Simulation summary

Calculations on SrCaPt (space group No. 62) with r2SCAN meta-GGA yield a reflectance (450 nm) of 30 %, a reflectance (550 nm) of 59 %, a reflectance (633 nm) of 65 % and a reflectance (650 nm) of 65 %.
Calculations on Hf₂TaAu (space group No. 123) with r2SCAN meta-GGA yield a reflectance (450 nm) of 49 %, a reflectance (550 nm) of 54 %, a reflectance (633 nm) of 56 % and a reflectance (650 nm) of 58 %.
With r2SCAN meta-GGA, we obtain for Ca₃Pt₂Zn₄ (space group No. 12) a reflectance (450 nm) of 53 %, a reflectance (550 nm) of 60 %, a reflectance (633 nm) of 59 % and a reflectance (650 nm) of 60 %.
With r2SCAN meta-GGA, we obtain for Pt₃Cu₂ (space group No. 164) a reflectance (450 nm) of 61 %, a reflectance (550 nm) of 67 %, a reflectance (633 nm) of 70 % and a reflectance (650 nm) of 71 %.
Calculations on Sr₂Ir₄Ge₃Sb (space group No. 115) with r2SCAN meta-GGA yield a reflectance (450 nm) of 45 %, a reflectance (550 nm) of 52 %, a reflectance (633 nm) of 59 % and a reflectance (650 nm) of 60 %.
Calculations on TiMoB₄ (space group No. 71) with r2SCAN meta-GGA yield a reflectance (450 nm) of 53 %, a reflectance (550 nm) of 66 %, a reflectance (633 nm) of 70 % and a reflectance (650 nm) of 70 %.
With r2SCAN meta-GGA, we obtain for ScMg₂Ir₂ (space group No. 65) a reflectance (450 nm) of 46 %, a reflectance (550 nm) of 58 %, a reflectance (633 nm) of 64 % and a reflectance (650 nm) of 64 %.
With r2SCAN meta-GGA, we obtain for Heusler YPd₂Sb a reflectance (450 nm) of 35 %, a reflectance (550 nm) of 58 %, a reflectance (633 nm) of 62 % and a reflectance (650 nm) of 60 %.
With r2SCAN+rVV10, we obtain for KV3Sb5 (space group P6/mmm) a reflectance (450 nm) of 40 %, a reflectance (550 nm) of 40 %, a reflectance (633 nm) of 43 % and a reflectance (650 nm) of 43 %.
With r2SCAN meta-GGA, we obtain for Mg₄ZrAu₅ (space group No. 123) a reflectance (450 nm) of 69 %, a reflectance (550 nm) of 77 %, a reflectance (633 nm) of 78 % and a reflectance (650 nm) of 78 %.
Calculations on Nb₃Rh₂Au (space group No. 123) with r2SCAN meta-GGA yield a reflectance (450 nm) of 54 %, a reflectance (550 nm) of 63 %, a reflectance (633 nm) of 64 % and a reflectance (650 nm) of 63 %.
With r2SCAN meta-GGA, we obtain for Ag₃Zn₂Al₂ (space group No. 2) a reflectance (450 nm) of 77 %, a reflectance (550 nm) of 76 %, a reflectance (633 nm) of 75 % and a reflectance (650 nm) of 75 %.
Calculations on Fe6Ge2N (space group P4/mmm) with r2SCAN meta-GGA yield a reflectance (450 nm) of 54 %, a reflectance (550 nm) of 54 %, a reflectance (633 nm) of 58 % and a reflectance (650 nm) of 58 %.
With r2SCAN meta-GGA, we obtain for Sr₂Pd₄InGa₃ (space group No. 115) a reflectance (450 nm) of 56 %, a reflectance (550 nm) of 71 %, a reflectance (633 nm) of 74 % and a reflectance (650 nm) of 75 %.
Calculations on Sc₃Co₂Ge₃ (space group No. 63) with r2SCAN meta-GGA yield a reflectance (450 nm) of 44 %, a reflectance (550 nm) of 44 %, a reflectance (633 nm) of 49 % and a reflectance (650 nm) of 50 %.
Calculations on Na6PdAu2 (space group R-3m) with r2SCAN meta-GGA yield a reflectance (450 nm) of 51 %, a reflectance (550 nm) of 63 %, a reflectance (633 nm) of 65 % and a reflectance (650 nm) of 66 %.